Computed values

[ωB97M-V//r2SCAN+rVV10] acetic acid adsorbed on hydroxylated tetragonal SrTiO3(001), SrO-ended, with 3.3 OH that bridge two Sr and 3.3 lattice OH per nm², coverage 0.83 per nm², reacted: split into C2H3O2 (on Sr) and H (on O), 1 O-H bond opened (remark: not checked against measurements; the real surface's reconstruction is left out; the surface is metastable, as it has a lower form; other products may be lower): reactive chemisorption energy, gas-phase reference (negative = exothermic) = -2.13 eV
[ωB97M-V//r2SCAN+rVV10] pyridine adsorbed on Ge(100)-(2×1), with one SH and one H on each dimer, and every SH on the same side of the row, coverage 0.78 per nm², reacted: C5H6N (with H from the surface, unbound) (remark: not checked against measurements; other products may be lower): reactive chemisorption energy, gas-phase reference (negative = exothermic) = -0.60 eV
[rev-vdW-DF2] Sn(NMe2)4 adsorbed on bare θ-TaN(0001), ending in Ta, coverage 1.12 per nm², reacted: split into SnC6H16N3 (on Ta), C2H5N (on Ta) and 3 × H (on Ta), 1 Sn-N and 3 C-H bonds opened (remark: the same calculation in r2SCAN+rVV10 missed its lab check; the surface is metastable, as it has a lower form; other products may be lower): reactive chemisorption energy, gas-phase reference (negative = exothermic) = -7.68 eV
[r2SCAN+rVV10] F₂ precursor or reactant on an unpassivated β-Si₃N₄(0001) surface, coverage 0.67 per nm², reacted: split into 2 × F (on Si), 1 F-F bond opened (remark: not checked against measurements; the surface is metastable, as it has a lower form): reactive chemisorption energy, gas-phase reference (negative = exothermic) = -8.99 eV
[ωB97M-V//r2SCAN+rVV10] SiMe3(NMe2) adsorbed on α-cristobalite SiO2(101) with 4.9 OCH3 per nm², coverage 0.61 per nm², reacted: split into SiC3H9 (on O) and C3H9N (with CH3 from the surface, unbound), 1 Si-N bond opened (remark: not checked against measurements; other products may be lower): reactive chemisorption energy, gas-phase reference (negative = exothermic) = -1.73 eV
[r2SCAN+rVV10] MoCl₅ adsorbed on the clean Ta(110) surface, coverage 0.81 per nm², reacted: split into Mo (on Ta) and 5 × Cl (on Ta), 5 Mo-Cl bonds opened (remark: this method missed its lab check; other products may be lower): reactive chemisorption energy, gas-phase reference (negative = exothermic) = -10.94 eV
[rev-vdW-DF2] O2 adsorbed on bare Re(0001), coverage 0.95 per nm², reacted: split into 2 × O (on Re), 1 O-O bond opened (remark: the same calculation in r2SCAN+rVV10 missed its lab check; other products may be lower): reactive chemisorption energy, gas-phase reference (negative = exothermic) = -7.40 eV
[RPBE-D3//r2SCAN+rVV10] O₃ adsorbed on bare 4H-SiC(11-20), coverage 0.93 per nm², reacted: split into 3 × O (on Si), 2 O-O bonds opened (remark: the same calculation in r2SCAN+rVV10 missed its lab check; other products may be lower): reactive chemisorption energy, gas-phase reference (negative = exothermic) = -9.07 eV
[ωB97M-V//r2SCAN+rVV10] BCl3 adsorbed on hydroxylated α-Al2O3(0001), with 5.1 terminal OH and 5.1 bridging OH per nm², coverage 0.73 per nm², reacted: split into BCl2 (on O) and Cl (on Al), 1 B-Cl bond opened (remark: not checked against measurements; other products may be lower): reactive chemisorption energy, gas-phase reference (negative = exothermic) = -2.31 eV
[r2SCAN+rVV10] SiHCl3 adsorbed on fluorinated rutile SnO2(110), with 4.7 terminal F and 4.7 bridging F per nm², coverage 0.78 per nm², reacted: split into SiF2Cl2 (with F2 from the surface, unbound) and HCl (unbound), 1 Si-H and 1 Si-Cl bonds opened and 1 Cl-H bond formed (remark: not checked against measurements; electrons probably enter the slab's conduction band, so it's sensitive to the cell and method; depends on the slab's thickness; other products may be lower): reactive chemisorption energy, gas-phase reference (negative = exothermic) = -1.00 eV
[rev-vdW-DF2] SiH3(NMe2) adsorbed on bare tetragonal W2N(001), of the β-Mo2N type, coverage 0.68 per nm², reacted: split into SiC2H6N (on W) and 3 × H (on W), 3 Si-H bonds opened (remark: the same calculation in r2SCAN+rVV10 missed its lab check; the surface is metastable, as it has a lower form; other products may be lower): reactive chemisorption energy, gas-phase reference (negative = exothermic) = -3.87 eV
[RPBE] H₂O₂ on W(110) with one threefold-hollow O per two surface W atoms in a (2×1) arrangement, coverage 0.88 per nm², reacted: split into 2 × OH (on W), 1 O-O bond opened (remark: not checked against measurements; other products may be lower): reactive chemisorption energy, gas-phase reference (negative = exothermic) = -4.69 eV
[RPBE-D3//r2SCAN+rVV10] SiH₂Cl₂ adsorption on GaAs(110) bearing Ga–OH and As–H terminations, one per top atom, coverage 0.74 per nm², reacted: split into SiOH3Cl (with OH from the surface, unbound) and Cl (on Ga), 1 Si-Cl bond opened (remark: not checked against measurements; the surface is metastable, as it has a lower form; other products may be lower): reactive chemisorption energy, gas-phase reference (negative = exothermic) = -1.56 eV
[RPBE-D3//r2SCAN+rVV10] Pt(MeCp)Me3 adsorbed on bare GaN(10-10), coverage 1.01 per nm², reacted: split into PtC8H13 (on Ga and N) and CH3 (on Ga), 4 Pt-C bonds opened (remark: not checked against measurements; other products may be lower): reactive chemisorption energy, gas-phase reference (negative = exothermic) = -2.52 eV
[r2SCAN+rVV10] MoO₂Cl₂ on unpassivated IrO₂(110), coverage 0.83 per nm², reacted: split into MoO2Cl (on Ir and O) and Cl (on Ir), 1 Mo-Cl bond opened (remark: this method missed its lab check; the thin slab distorts; other products may be lower): reactive chemisorption energy, gas-phase reference (negative = exothermic) = -3.97 eV
[RPBE-D3//r2SCAN+rVV10] F₂ on the fluorinated anatase TiO₂(101) surface, terminal F 5.2 nm⁻², bridging F 5.2 nm⁻², coverage 0.86 per nm², reacted: split into 2 × F (on Ti), 1 F-F bond opened (remark: not checked against measurements; other products may be lower): reactive chemisorption energy, gas-phase reference (negative = exothermic) = -0.40 eV